First-principles data

interstitial H in amorphous In-Ga-Zn oxide (In:Ga:Zn = 5:1:3) (168-atom sample no. 1, Fermi level at the conduction band minimum, against ½H2) was studied in HISS (remark: a learned potential made the glass; the activation energy is too high, to judge by measurements), where its sum of the lowest formation energy and the long-range migration barrier, charge +1 equals 0.18 eV.
Within HISS, interstitial H in amorphous In-Ga-Zn oxide (In:Ga:Zn = 3:1:1) (168-atom sample no. 5, Fermi level at the conduction band minimum, against ½H2) (remark: a learned potential made the glass; the activation energy is too high, to judge by measurements) is found to have a sum of the lowest formation energy and the long-range migration barrier, charge +1 of 0.50 eV.
interstitial hydrogen in amorphous indium tin oxide (In:Sn = 9:1) (153-atom sample no. 6, Fermi level at the conduction band minimum, against ½H2) was studied in DD-PBE0 (remark: a learned potential made the glass; the activation energy is too high, to judge by measurements on In-Ga-Zn oxides), where its sum of the lowest formation energy and the long-range migration barrier, charge +1 equals -0.14 eV.
Within r2SCAN, interstitial hydrogen in amorphous indium hafnium oxide (In:Hf = 5:1) (mean over samples, Fermi level at the conduction band minimum, against ½H2) (remark: a learned potential made the glass; the activation energy is too high, to judge by measurements on In-Ga-Zn oxides) is found to have a sum of the lowest formation energy and the long-range migration barrier, charge +1 of 0.13 eV.
interstitial hydrogen in amorphous indium magnesium oxide (In:Mg = 5:1) (mean over samples, Fermi level at the conduction band minimum, against ½H2) was studied in HSE06 (relaxed in HSE06) (remark: a learned potential made the glass; the activation energy is too high, to judge by measurements on In-Ga-Zn oxides), where its sum of the lowest formation energy and the long-range migration barrier, charge +1 equals -0.12 eV.